Simulation summary

PBEsol run on trigonal ZnCuS2 (P3m1), (11-20) slab, 7.3 Å thin film finished: density of states within about 0.2 eV of the Fermi level = 0.473 states/eV per atom
MS2 run on tetragonal In (indium) (I4/mmm) finished: density of states within about 0.2 eV of the Fermi level = 0.467 states/eV per atom, mean Fermi velocity = 15.37 10⁵ m/s
PBEsol run on Ti2CO (R-3m), (11-20) surface, 6.0 Å film finished: density of states within about 0.2 eV of the Fermi level = 0.570 states/eV per atom
PBE run on tetragonal CuNiCoMo (I-4m2), (100) slab, 3.6 Å thin film (remark: doubtful) finished: density of states within about 0.2 eV of the Fermi level = 0.738 states/eV per atom
PW91 run on CoNiAl2 (P4/mmm) finished: density of states within about 0.2 eV of the Fermi level = 0.480 states/eV per atom, mean Fermi velocity = 4.709 10⁵ m/s, spin polarisation near the Fermi level = 18.42 %, largest spin moment on one atom = 0.490 μB
PBE run on cubic HfV2Si (Fm-3m), (110) slab, 4.3 Å thin film (remark: doubtful) finished: density of states within about 0.2 eV of the Fermi level = 1.088 states/eV per atom
PBE run on monoclinic IrWO4 (P21/c), (001) slab, 5.2 Å thin film finished: density of states within about 0.2 eV of the Fermi level = 0.576 states/eV per atom
PBE run on monoclinic AuCoAs2S2 (P21), (100) slab, 11.8 Å thin film finished: density of states within about 0.2 eV of the Fermi level = 0.489 states/eV per atom
PBE run on orthorhombic AlTi2Si3 (Amm2), (010) slab, 5.4 Å thin film finished: density of states within about 0.2 eV of the Fermi level = 0.952 states/eV per atom
revPBE+D3(BJ) run on CaAl2Ge2 (P-3m1) finished: density of states within about 0.2 eV of the Fermi level = 0.110 states/eV per atom
PBE run on hexagonal CuAgLa (P-6m2), (11-20) slab, 9.2 Å thin film finished: density of states within about 0.2 eV of the Fermi level = 0.911 states/eV per atom
r2SCAN run on Ag, (111) film, about 9 Å thick finished: density of states within about 0.2 eV of the Fermi level = 0.296 states/eV per atom
PBEsol run on orthorhombic WZrSi (Ima2), (010) slab, 12.5 Å thin film finished: density of states within about 0.2 eV of the Fermi level = 0.789 states/eV per atom
PBE run on TaSiC2 (P63mc), (11-20) surface, 4.8 Å film finished: density of states within about 0.2 eV of the Fermi level = 0.282 states/eV per atom
PBE run on VRuN (I-4m2), (100) surface, 4.0 Å film finished: density of states within about 0.2 eV of the Fermi level = 0.925 states/eV per atom
r2SCAN run on Li, (110) film, about 11 Å thick, with Mg for the outermost Li finished: density of states within about 0.2 eV of the Fermi level = 0.496 states/eV per atom